First-principles data

| Crystal | Space group | Case | Functional | Remark | Result |
|---|---|---|---|---|---|
| Hf2ZrNiPd3As4 | Pm, No. 6 | mobile holes (h⁺) | r2SCAN with spin–orbit coupling | The undoped crystal's own electrons and holes change the coefficient by 10 μV/K or more up to 10²⁰ per cm³ at 300 K, up to 10²¹ at 600 K and up to 10²¹ at 900 K, and the second set's often at heavier doping and lower temperature too. Those values, of which some even have their sign reversed, hang on the overlap, and on giving electrons and holes the same relaxation time. r2SCAN can close a real gap. HSE06 gives these bands no gap | thermoelectric power (TEP) at 900 K with doping of 1e+18 per cubic centimetre 1 μV/K; thermoelectric power (TEP) at 900 K with doping of 1e+19 per cubic centimetre 2 μV/K; thermoelectric power (TEP) at 900 K with doping of 1e+20 per cubic centimetre 7 μV/K; thermoelectric power (TEP) at 900 K with doping of 1e+21 per cubic centimetre 37 μV/K |
| Ge4Te3S | P2/c | holes | r2SCAN with spin–orbit coupling | The undoped crystal's own electrons and holes change the coefficient by 10 μV/K or more up to 10¹⁸ per cm³ at 600 K and up to 10¹⁹ at 900 K, and the second set's often at heavier doping and lower temperature too. Those values hang on the gap, and on giving electrons and holes the same relaxation time. r2SCAN usually makes a gap too narrow. HSE06 gives these bands a gap of 0.65 eV | thermoelectric power (TEP) at 900 K with doping of 1e+18 per cubic centimetre 105 μV/K; thermoelectric power (TEP) at 900 K with doping of 1e+19 per cubic centimetre 244 μV/K; thermoelectric power (TEP) at 900 K with doping of 1e+20 per cubic centimetre 245 μV/K; thermoelectric power (TEP) at 900 K with doping of 1e+21 per cubic centimetre 99 μV/K |
| HgCdS2 | R3m, No. 160 | free carriers (electrons) | r2SCAN with spin–orbit coupling | The undoped crystal's own electrons and holes change the coefficient by 10 μV/K or more up to 10¹⁸ per cm³ at 900 K, and the second set's often at heavier doping and lower temperature too. Those values hang on the gap, and on giving electrons and holes the same relaxation time. r2SCAN usually makes a gap too narrow. HSE06 gives these bands a gap of 1.11 eV | thermoelectric power (TEP) at 900 K with doping of 1e+18 per cubic centimetre -229 μV/K; thermoelectric power (TEP) at 900 K with doping of 1e+19 per cubic centimetre -157 μV/K |
| MgCuAs | P4/nmm, No. 129 | mobile holes (h⁺) | HSE06 with spin–orbit coupling | - | thermoelectric power (TEP) at 900 K with doping of 1e+18 per cubic centimetre 79 μV/K; thermoelectric power (TEP) at 900 K with doping of 1e+19 per cubic centimetre 124 μV/K; thermoelectric power (TEP) at 900 K with doping of 1e+20 per cubic centimetre 193 μV/K; thermoelectric power (TEP) at 900 K with doping of 1e+21 per cubic centimetre 70 μV/K |
| ZnSnAsP | R3m, No. 160 | free carriers (electrons) | HSE06 with spin–orbit coupling | - | thermoelectric power (TEP) at 900 K with doping of 1e+18 per cubic centimetre -368 μV/K; thermoelectric power (TEP) at 900 K with doping of 1e+19 per cubic centimetre -298 μV/K; thermoelectric power (TEP) at 900 K with doping of 1e+20 per cubic centimetre -179 μV/K |
| argutite (germanium dioxide) | - | free carriers (electrons) | HSE06 with spin–orbit coupling | - | thermoelectric power (TEP) at 900 K with doping of 1e+18 per cubic centimetre -472 μV/K; thermoelectric power (TEP) at 900 K with doping of 1e+19 per cubic centimetre -277 μV/K; thermoelectric power (TEP) at 900 K with doping of 1e+20 per cubic centimetre -110 μV/K |
| Bi14Mo5O36 | C2, No. 5 | free carriers (electrons) | r2SCAN with spin–orbit coupling | The electrons are so heavy that they may hop rather than move in bands, which the calculation assumes | thermoelectric power (TEP) at 900 K with doping of 1e+18 per cubic centimetre -741 μV/K; thermoelectric power (TEP) at 900 K with doping of 1e+19 per cubic centimetre -542 μV/K; thermoelectric power (TEP) at 900 K with doping of 1e+20 per cubic centimetre -344 μV/K; thermoelectric power (TEP) at 900 K with doping of 1e+21 per cubic centimetre -143 μV/K |
| Cu2Al2Te3Se | C2, No. 5 | free carriers (electrons) | r2SCAN with spin–orbit coupling | - | thermoelectric power (TEP) at 900 K with doping of 1e+18 per cubic centimetre -518 μV/K; thermoelectric power (TEP) at 900 K with doping of 1e+19 per cubic centimetre -332 μV/K; thermoelectric power (TEP) at 900 K with doping of 1e+20 per cubic centimetre -203 μV/K; thermoelectric power (TEP) at 900 K with doping of 1e+21 per cubic centimetre -112 μV/K |
| GeAs4Se7 | P-3m1, No. 164 | free carriers (electrons) | r2SCAN with spin–orbit coupling | The undoped crystal's own electrons and holes change the coefficient by 10 μV/K or more up to 10¹⁸ per cm³ at 600 K and up to 10¹⁹ at 900 K, and the second set's often at heavier doping and lower temperature too. Those values hang on the gap, and on giving electrons and holes the same relaxation time. r2SCAN usually makes a gap too narrow. HSE06 gives these bands a gap of 0.66 eV | thermoelectric power (TEP) at 900 K with doping of 1e+18 per cubic centimetre -71 μV/K; thermoelectric power (TEP) at 900 K with doping of 1e+19 per cubic centimetre -201 μV/K; thermoelectric power (TEP) at 900 K with doping of 1e+20 per cubic centimetre -213 μV/K; thermoelectric power (TEP) at 900 K with doping of 1e+21 per cubic centimetre -128 μV/K |
| LuSBr | Pmmn | holes | HSE06 with spin–orbit coupling | - | thermoelectric power (TEP) at 900 K with doping of 1e+18 per cubic centimetre 667 μV/K; thermoelectric power (TEP) at 900 K with doping of 1e+19 per cubic centimetre 470 μV/K; thermoelectric power (TEP) at 900 K with doping of 1e+20 per cubic centimetre 280 μV/K; thermoelectric power (TEP) at 900 K with doping of 1e+21 per cubic centimetre 132 μV/K |
| Ti2Ru3As2 | R3m, No. 160 | mobile holes (h⁺) | HSE06 with spin–orbit coupling | - | thermoelectric power (TEP) at 900 K with doping of 1e+18 per cubic centimetre 473 μV/K; thermoelectric power (TEP) at 900 K with doping of 1e+19 per cubic centimetre 441 μV/K; thermoelectric power (TEP) at 900 K with doping of 1e+20 per cubic centimetre 255 μV/K; thermoelectric power (TEP) at 900 K with doping of 1e+21 per cubic centimetre 103 μV/K |
| Ba5TeS4 | C2/m | electrons | r2SCAN with spin–orbit coupling | - | thermoelectric power (TEP) at 900 K with doping of 1e+18 per cubic centimetre -643 μV/K; thermoelectric power (TEP) at 900 K with doping of 1e+19 per cubic centimetre -445 μV/K; thermoelectric power (TEP) at 900 K with doping of 1e+20 per cubic centimetre -251 μV/K; thermoelectric power (TEP) at 900 K with doping of 1e+21 per cubic centimetre -82 μV/K |
| Ge7Si25 | P1, No. 1 | mobile holes (h⁺) | r2SCAN with spin–orbit coupling | The undoped crystal's own electrons and holes change the coefficient by 10 μV/K or more up to 10¹⁹ per cm³ at 900 K, and the second set's often at heavier doping and lower temperature too. Those values hang on the gap, and on giving electrons and holes the same relaxation time. r2SCAN usually makes a gap too narrow. HSE06 gives these bands a gap of 1.04 eV | thermoelectric power (TEP) at 900 K with doping of 1e+18 per cubic centimetre 172 μV/K; thermoelectric power (TEP) at 900 K with doping of 1e+19 per cubic centimetre 420 μV/K; thermoelectric power (TEP) at 900 K with doping of 1e+20 per cubic centimetre 250 μV/K; thermoelectric power (TEP) at 900 K with doping of 1e+21 per cubic centimetre 84 μV/K |
| Ag2GaAlO4 | P-3m1, No. 164 | mobile holes (h⁺) | r2SCAN with spin–orbit coupling | - | thermoelectric power (TEP) at 900 K with doping of 1e+18 per cubic centimetre 863 μV/K; thermoelectric power (TEP) at 900 K with doping of 1e+19 per cubic centimetre 671 μV/K; thermoelectric power (TEP) at 900 K with doping of 1e+20 per cubic centimetre 472 μV/K; thermoelectric power (TEP) at 900 K with doping of 1e+21 per cubic centimetre 273 μV/K |
| TiGe2O6 | C2/c, No. 15 | free carriers (electrons) | r2SCAN with spin–orbit coupling | - | thermoelectric power (TEP) at 900 K with doping of 1e+18 per cubic centimetre -837 μV/K; thermoelectric power (TEP) at 900 K with doping of 1e+19 per cubic centimetre -639 μV/K; thermoelectric power (TEP) at 900 K with doping of 1e+20 per cubic centimetre -441 μV/K; thermoelectric power (TEP) at 900 K with doping of 1e+21 per cubic centimetre -247 μV/K |
| laurionite-type strontium hydroxide iodide | - | free carriers (electrons) | r2SCAN with spin–orbit coupling | - | thermoelectric power (TEP) at 900 K with doping of 1e+18 per cubic centimetre -502 μV/K; thermoelectric power (TEP) at 900 K with doping of 1e+19 per cubic centimetre -307 μV/K; thermoelectric power (TEP) at 900 K with doping of 1e+20 per cubic centimetre -144 μV/K |